DFT results

Within HSE06 on r²SCAN geometries, AlN (P63mc) with Pb on 2.78% of the Al sites (1.3×10²¹ cm⁻³) (periodic array of neutral dopants, at the undoped r2SCAN lattice, no spin-orbit coupling) (remark: not checked against measurements) is found to have a computed first moment of the majority-spin Pb s-derived in-gap band, measured from the VBM of 2.92 eV, a computed onset of the majority-spin Pb s-derived gap state above the VBM of 2.75 eV, a computed majority-spin Pb s gap-level top, E − E_VBM of 2.97 eV, an occupation of the in-gap Pb s level in the majority-spin channel of 100 % and a fraction of the majority-spin Pb s in-gap state localized on Pb of 36 %.
Within r²SCAN molecular dynamics, one impact of a neutral 50 eV Ar atom on β-Si3N4(0001), bare and reconstructed (incidence 0° from the normal, target 0.1 Å from the outermost atom, N, straight path 0.10 Å from N at the top and 1.47 Å from Si located 0.6 Å below the top, T_slab = 0 K, at the projectile's maximum-force instant) (remark: the slab is thin for this impact; one trajectory, not a mean) is found to have a projectile depth below the topmost host atom (negative if above) of -0.77 Å.
The Cu_{La} defect in hexagonal La2O3 in P-3m1 (net magnetization 2 μB (q = +2), 1 μB (q = +1)) was studied in hybrid DFT (HSE06) (remark: it has rearranged away from the named sites; the same atoms are lower as another defect), where its configuration coordinate displacement ΔQ for the +2/+1 transition equals 3.72 amu^½ Å and its largest single-atom relaxation between charge states +2 and +1 equals 0.18 Å.
Within RPBE//rev-vdW-DF2, loss of one H atom from adsorbed CH3CH2NCH2 to the surface, forming CH2CH2NCH2* and H*, on Al-terminated Ni2Al3(10-11) (remark: not checked against measurements) is found to have a ΔrE for separately adsorbed species of 0.34 eV.
Within DFT (LDA), tetragonal P42/nmc ZrO2 co-doped with La on 6.25% of cation sites and H on 3.12% of anion sites (zero pressure, one Zr30La2O62H2 SQS) (remark: the same calculation in r2SCAN+rVV10 missed its lab check) is found to have an E − E_Pca2_1 of 6.4 meV per formula unit.
an As vacancy near the interface of Al2O3 on As-terminated GaAs(001) (6.5 Å into the GaAs from interface 1, the upper As-terminated (001) face of GaAs against Al2O3, at a site bonded to 4 Ga) was studied in TASK (remark: one site in one model; shallow levels aren't counted; the defect moves or rebonds away from this site), where its lowest-energy charge state with the Fermi level at the GaAs valence band edge equals 1 e and its charge state with the lowest formation energy for EF at the CBM of GaAs equals -3 e.
An In atom (bonded to 4 O; to 5 O without the defect; 3.89 Å from the defect) at an O vacancy with one H 3.3 Å away (charge -1; as H on metal; the missing O was bonded to 1 In and 2 Ga; the metals nearest to the vacant site are In at 1.5 Å, Ga at 1.7 Å, Ga at 2.7 Å, Ga at 3.5 Å and In at 3.7 Å) in amorphous In-Ga mixed oxide with a molar In-to-Ga ratio of 1:1 was studied in HSE06 on r²SCAN geometries (remark: such values missed their lab check, which had only other elements; a learned potential made the glass; metals trap two of the electrons, and in HSE06 such forms are almost never as stable as charge +1), where its ¹¹⁵In nuclear quadrupole coupling constant (C_Q) equals 279 MHz.
Within LC-ωPBE-D3(BJ)/SMD//B3LYP-D4, Si–Si bond rupture in aqueous medium with HF as the etching species (silicon represented by the cluster Si(OH)3–Si(SiH3)3) (with 3 extra explicit water molecules and 1 M etchant, via an associative route) (remark: this method missed its lab check) is found to have a Gibbs free energy of the reactant complex relative to the separated reactants at 25 °C of 17.4 kJ mol⁻¹, a Gibbs free energy of the first transition state (Si-F bond formation) relative to the separated reactants at 25 °C of 55.3 kJ mol⁻¹, a Gibbs free energy of the first intermediate (adduct) relative to the separated reactants at 25 °C of 53.0 kJ mol⁻¹, a ΔG(TS2, Si–Si cleavage) vs. separated reactants at 25 °C of 70.6 kJ mol⁻¹, a ΔG of the second intermediate vs. separated reactants (bond broken, new group bound to the center, 25 °C) of 49.3 kJ mol⁻¹ and a Gibbs free energy of the product complex relative to the separated reactants at 25 °C of -85.4 kJ mol⁻¹.
the reaction Cu(P(CH3)3)(acac)* → Cu(CH3C(O)CHC(CH2)O)(P(CH3)3)* + H* on Al-terminated θ-CuAl2(001) precovered with 1.6 acac per nm² (1.83 nm² cell, acac: acetylacetonate) was studied in harmonic transition-state theory on r²SCAN+rVV10//rev-vdW-DF2 (remark: the same calculation in rev-vdW-DF2 missed its lab check on clean surfaces' barriers; the surface itself rearranges; an adsorbed state may be short-lived; it may split as it lands; may be too fast, as any rise to the separated fragments isn't counted), where its log10(kf/s⁻¹) at 200 °C equals -3.4, its log10(kf/s⁻¹) at 300 °C equals -0.5 and its log10(kf/s⁻¹) at 400 °C equals 1.5.
a single Zn adatom on one-layer WSe2 was studied in rev-vdW-DF2 (remark: the same calculation in r2SCAN+rVV10 missed its lab check on metal adatoms), where its adsorption energy relative to the free atom (negative = bound) equals -0.150 eV.
Within DFT (r2SCAN), a single interstitial P atom in a-W4N (seeded in the largest open-volume sites and relaxed, site-averaged) (remark: not checked against measurements; a learned potential made the glass) is found to have an E_sol vs. bulk P of -0.65 eV.
Within r²SCAN ΔSCF on HSE06+D3(BJ) geometries, a Hf atom (bonded to 6 O at 2.07 to 2.21 Å; 2.1 Å from the defect's centre; 5.3 Å into the amorphous HfO2 from the interface) at an O vacancy (charge 0; 5.1 Å into the amorphous HfO2 from the interface) in a stack of amorphous HfO2 on monolayer MoS2 (remark: atoms' shifts narrowly missed their lab check; one small model of the interface; the frozen core made Hf's shifts 21% too large in test molecules) is found to have a Hf 4f CLS vs. mean BE inside defect-free a-HfO2 of -0.78 eV.
Within PBEsol on rescaled r²SCAN geometries, the I_{i} defect in orthorhombic IrSi in Pnma (I_Si plus the kicked-out Si atom, p_HI = p_H2 = 1 bar, competing compounds not considered) (remark: not checked against measurements; the lowest interstitial has a host atom off its site, which may take a high barrier to reach; the small cell strains the interstitial, raising its energy) is found to have a base-10 logarithm of the solid solubility of iodine at 100 °C in atoms per matrix atom of -83.8, a base-10 logarithm of the solid solubility of iodine at 400 °C in atoms per matrix atom of -48.8 and a base-10 logarithm of the solid solubility of iodine at 800 °C in atoms per matrix atom of -32.4.
An O vacancy (charge 0; 0.1 Å into the amorphous SiO2 from the Si/SiO2 interface at the channel's upper face; nearest its centre are Si at 1.3 Å, Si at 1.3 Å and O at 2.2 Å) in a stack of HfO2/SiO2 on Si(001) was studied in PBEsol on HSE06 geometries (remark: atoms' shifts narrowly missed their lab check; one small model of the interface), where its defect-induced initial-state Si 2p binding-energy shift averaged over 2 atoms 3.7 Å from the defect center equals -0.05 eV, its defect-induced initial-state O 1s binding-energy shift averaged over 2 atoms 3.8 Å from the defect center equals -0.01 eV, its defect-induced initial-state O 1s binding-energy shift averaged over 2 atoms 3.9 Å from the defect center equals -0.03 eV and its defect-induced Si 2p core-level binding-energy shift without final-state effects, for an individual atom 4.2 Å from the defect centre equals 0.01 eV.
One impact of a neutral 50 eV Ar atom on reconstructed F-terminated amorphous Al2O3 (incidence normal to the surface, impact site 0.1 Å from the uppermost Al atom, passing 0.84 Å from F sitting 1.3 Å above the top and 0.10 Å from Al sitting at the top, target at 0 K) was studied in r²SCAN molecular dynamics (remark: one trajectory, not a mean; a learned potential made the glass), where its residual kinetic energy of the retained atoms when the run ends at 537 fs equals 7.82 eV, its ΔPE at the last time step (537 fs) equals 9.59 eV and its energy extracted by the damping forces emulating the rest of the solid over the whole 537 fs run equals 31.85 eV.
An ordered monolayer of the sulfonic acid C18H38O3S (R-SO3H → RSO3* + H*, R = octadecyl, H* on a surface anion) on pristine m-ZrO2(001) was studied in optB88-vdW on rev-vdW-DF2 geometries (remark: not checked against measurements; the surface may rebuild to a lower form; a small difference, which magnifies errors; at one density or more, includes a rearrangement of the surface), where its ΔE per added molecule (2.48 → 3.73 molecules/nm², ΔE < 0 favorable) equals -5.3 eV.
heavily Mn-doped Si3Ge (P-4m2) with 6.25% substitution on the Ge sublattice (7.5×10²⁰ cm⁻³) (ordered alloy, periodically repeated neutral dopants, lattice constants fixed at the undoped r2SCAN values, no SOC) was studied in LAK on r²SCAN geometries (remark: not checked against measurements), where its computed intrinsic band gap of the host material equals 0.929 eV and its computed occupied–unoccupied gap of the doped cell on the sampled k-grid equals 0.071 eV.
The N_{i}-Ge_{Ga} complex in wurtzite GaN (net magnetization 1 μB (q = +1), 0 μB (q = 0)) was studied in HISS (remark: such values missed their lab check), where its vertical emission energy for recombination of a conduction band electron with the defect in charge state +1 equals 1.11 eV, its vertical defect-to-conduction-band transition energy, initial charge 0 equals 2.70 eV, its vertical PL energy, valence band hole captured by the defect at q = 0 equals 1.36 eV and its E_opt (vertical), hole photoionization to the valence band from charge +1 equals 2.95 eV.
Within DFT (PBEsol), polar orthorhombic (Pca21) HfO2 with Sc on 3.12% of the cation sites and P on 3.12% of the cation sites (stress-free, one quasi-random Hf30ScPO64 cell, uniform polarization reversal with oxygen crossing the cation planes, through Pbcm) (remark: not checked against measurements) is found to have a switching barrier Eb of 168.8 meV per formula unit, a ΔE(reversed − initial), same dopant site occupancy of 0.4 meV per formula unit and a spontaneous polarization Ps (half the switched charge along c) of 74.1 μC/cm².
a single F atom inserted into amorphous Ru72B28 (in one cell, at the highest saddle of the easiest endless path, with nearby atoms Ru 2.06, Ru 2.08, Ru 2.08, Ru 2.14, Ru 2.60 Å away, without zero-point energy) was studied in DFT (r2SCAN) (remark: not checked against measurements; a most stable site has a host atom moved to another place, and a lower one may have been missed; for H in metallic glasses such barriers are mostly above the measured ones; a learned potential made the glass), where its activation energy of the diffusion coefficient equals 1.87 eV.
An N atom (in C4H13N2OSn; bonded to 2 C and Sn, and to In of the surface) of the adsorbed product of the step O-Sn(NMe2)3* + H2O → O-Sn(NMe2)2(OH)* + HNMe2 (earlier: Sn(NMe2)4 binds at O-H and loses NMe2 as HNMe2) on hydroxylated bixbyite In2O3(111) surface with 3.4 bridging OH groups per nm² (adsorbed at an areal density of 0.56/nm²) was studied in PBEsol ΔSCF on r²SCAN+rVV10 geometries (remark: not checked against measurements; the product may have lower forms), where its N 1s binding energy shift with respect to N bound to 2 C and one Sn in gas-phase TDMASn equals -0.76 eV.
Within transition-state theory on RPBE with r²SCAN+rVV10's prefactor, Mg adatom at a close-packed Ir(100) step (remark: the same calculation in r2SCAN+rVV10 missed its lab check on barriers) is found to have a Γ_edge per path for hops along the step foot at 25 °C of 990000 s⁻¹, a Γ_edge per path for hops along the step foot at 100 °C of 2.2e+07 s⁻¹, a Γ_edge per path for hops along the step foot at 250 °C of 7.7e+08 s⁻¹ and a Γ_edge per path for hops along the step foot at 400 °C of 5.5e+09 s⁻¹.
A surface In atom (bonded to 3 As, and to Cl of the adsorbate; 0.5 Å below the adsorbate-free surface's top heavy atom) beside intact adsorbed MoO2Cl2 on clean (110)-oriented In0.5Ga0.5As surface (adsorbed at an areal density of 0.69/nm²) was studied in r²SCAN on r²SCAN+rVV10 geometries (remark: the alloy is an ordered stand-in), where its Bader effective charge of indium in the ground state equals 0.83 e and its Bader charge on In in the core-hole state, including the charge of the hole equals 0.93 e.
Within optB88-vdW//rev-vdW-DF2, the reaction Mo(N(CH3)2)4* → Mo(N(CH3)2)3* + N(CH3)2* on Si-terminated tetragonal MoSi2(112) precovered with 4.8 H per nm² (1.65 nm² cell) (remark: the same calculation in rev-vdW-DF2 missed its lab check on clean surfaces' barriers; the saddle has no imaginary mode on a rigid slab; the surface itself rearranges) is found to have an intrinsic activation energy of the surface step, from the adsorbed reactant of 0.43 eV.